Simulation summary

When LiScGeS4 [P4122] is calculated with r²SCAN+rVV10, the cell volume per atom is 20 Å³ per atom.
We ran DFT-r2SCAN on tetragonal Hf₁₃Pd₅Ag₂ [P4/mmm, #123] and found that its cell volume per atom is 19 Å³ per atom.
When monoclinic Zn₂MoO₅ [C2, #5] is calculated with DFT-r2SCAN, the cell volume per atom is 12 Å³ per atom.
We ran r²SCANh on tetragonal GaAlTe₂ [I4̄2d, #122] and found that its cell volume per atom is 32 Å³ per atom.
We ran r²SCAN+rVV10 on AgZnBSe3 [I212121] and found that its cell volume per atom is 20 Å³ per atom.
We ran r²SCAN+rVV10 on rhombohedral Ca₃Pm₃TlGeN₂ [R3̄m, #166] and found that its cell volume per atom is 23 Å³ per atom.
We ran r²SCAN+rVV10 on BeAlAsTe [R3m] and found that its cell volume per atom is 23 Å³ per atom.
When spinel magnesium scandium selenide is calculated with DFT-r2SCAN, the cell volume per atom is 25 Å³ per atom.
When rhombohedral Mn₆WO₁₂ [R3̄, #148] is calculated with DFT-r2SCAN, the cell volume per atom is 10 Å³ per atom.
When monoclinic CsK₄GeO₄(NH₂) [C2, #5] is calculated with DFT-r2SCAN, the cell volume per atom is 17 Å³ per atom.
When monoclinic AlSbO₃S [P2₁/c, #14] is calculated with r²SCAN+rVV10, the cell volume per atom is 13 Å³ per atom.
We ran vdW-DF3-opt2 on orthorhombic AgSbTeS [Pnma, #62] and found that its cell volume per atom is 28 Å³ per atom.
When hexagonal VCu₂Au [P6₃/mmc, #194] is calculated with DFT-r2SCAN, the cell volume per atom is 15 Å³ per atom.
We ran DFT-r2SCAN on rhombohedral TiTaO₃F₃ [R3, #146] and found that its cell volume per atom is 14 Å³ per atom.
When orthorhombic Mg₃SbP [P2₁2₁2, #18] is calculated with r²SCAN+rVV10, the cell volume per atom is 25 Å³ per atom.
When orthorhombic CaLa₂ZrSe₆ [Pnnm, #58] is calculated with DFT-r2SCAN, the cell volume per atom is 26 Å³ per atom.